When the (10$\bar{1}$0) surface plane of La$_2$BiS (space group P6$_3$/mmc, #194) is calculated with r2SCAN, the work function is 3.52 eV.